crystal & space group & system & method & remark & result \\
\hline
Na₆SbBi & P-6m2 & neutral interstitial Li atom, 24-atom supercell & DFT (PBE) & - & maximum change in position of a host atom 3.027 angstrom \\
SnGeO₄ & P2₁/c & (001) facet, film thickness 9.8 Å & PBE+D3(BJ) & - & valence band maximum below the vacuum level 7.5 eV \\
BSbO₄ & I-4 & (100) facet, film thickness 7.2 Å & DFT (PBEsol) & - & surface energy per unit area 1.1 J m-2 \\
MnFeNi & P3m1 & (11-20) surface, 4.9 Å film & DFT (PBEsol) & doubtful & DOS within ~0.2 eV of EF 1.729 states/eV per atom \\